Rb2SeI4 [I4/mmm] was studied in DFT-PBEsol, where its second-order elastic constant C13 equals 4.92 GPa, its second-order elastic constant C33 equals 13.85 GPa, its second-order elastic constant C44 equals 4.98 GPa, its isotropic Poisson ratio (VRH) equals 0.254, its longitudinal sound velocity vl (polycrystalline) equals 1.980 km s⁻¹ and its vt (polycrystal) equals 1.138 km s⁻¹. Ti3Pt3Ge2Pb [I-4m2, No. 119] was studied in DFT-PBEsol, where its second-order elastic constant C13 equals 128.5 GPa, its second-order elastic constant C33 equals 209.7 GPa, its second-order elastic constant C44 equals 70.55 GPa, its isotropic Poisson ratio (VRH) equals 0.335, its longitudinal sound velocity vl (polycrystalline) equals 4.618 km s⁻¹ and its vt (polycrystal) equals 2.298 km s⁻¹. PbFCl-type lanthanum fluoroselenide [P4/nmm, No. 129] was studied in DFT-PBEsol, where its second-order elastic constant C13 equals 69.75 GPa, its second-order elastic constant C33 equals 121.1 GPa, its second-order elastic constant C44 equals 45.23 GPa, its isotropic Poisson ratio (VRH) equals 0.298, its longitudinal sound velocity vl (polycrystalline) equals 4.737 km s⁻¹ and its vt (polycrystal) equals 2.540 km s⁻¹. Within HISS, Hf2CuIn [P4/mmm] is found to have a second-order elastic constant C13 of 111.1 GPa, a second-order elastic constant C33 of 134.8 GPa, a second-order elastic constant C44 of 58.64 GPa, an isotropic Poisson ratio (VRH) of 0.352, a longitudinal sound velocity vl (polycrystalline) of 3.847 km s⁻¹ and a vt (polycrystal) of 1.837 km s⁻¹.